Q: What does r²SCAN give for a (011)-oriented surface of rhodium aluminide (RhAl) [Pnma, #62]?
A: The surface energy σ is 1.7 J m⁻².

Task: estimate the r²SCAN result for a (0001)-oriented surface of Mg2RhTe3 [P63/mmc, #194].
Answer: surface energy σ 0.4 J m⁻²